Simulation summary

Calculations on RbMgH2F (#123) (+2.25% strain applied along the [110] axis) with r2SCAN+D4+SOC yield a strain energy per atom of 1.799 meV per atom and a uniaxial stress σ (positive in tension) of 1.854 GPa.